Simulation summary

PET-OMAD-S (machine-learned potential) run on Sn3NO4F3 (space group R3, #146), at 5 GPa (remark: without LO-TO splitting) finished: top zone-centre optical mode = 1318 1/cm
HSE run on CsIF (space group I4/mmm, #139) finished: calculated band gap = 3.02 eV
GGA-PBEsol run on zinc-blende GaSb (space group F-43m, #216), shear strain of +2.4% between the [001] and [110] directions finished: lowest ω_opt(Γ) (< 0 if imaginary) = 217.6 1/cm, κ_l,avg (300 K) = 31.30 W m⁻¹ K⁻¹, average κ_L at 300 K (isotopically pure) = 32.11 W m⁻¹ K⁻¹ [experiment: unstrained GaSb (cubic, F-43m): thermal conductivity 0.33 W/(cm K) (300 K)]
AM05 run on NiSnGe (space group F-43m, #216) finished: mixing enthalpy with respect to Fm-3m NiSn2 and Fm-3m NiGe2 = 30.92 meV atom⁻¹
M11 run on YCuSe2 (space group P3m1, #156) finished: calculated band gap = 6.66 eV
MACE-MPA-0 (machine-learned potential) run on Tl2BaSn2Te4 (space group C2/m, #12) finished: ΔE_f = -0.61 eV/atom
PET-MAD-S 1.6 (machine-learned potential) run on SrZn2As2 (space group I4/mmm, #139) finished: ΔE_f = -0.75 eV/atom
rVV10 run on Cu2MoBr6 (space group R-3, #148) finished: a = 6.629 Å, c = 18.53 Å, crystal density = 4.962 g/cc, average nearest-neighbor distance ⟨d_NN⟩ = 2.408 Å